{"compound": "fourfold vacancy in polar HfO2 at Δμ(O) = −2 eV", "method": "VASP (PBEsol, Makov-Payne)", "E_rel (first electron) [eV]": 1.15, "E_bind [eV]": 0.000}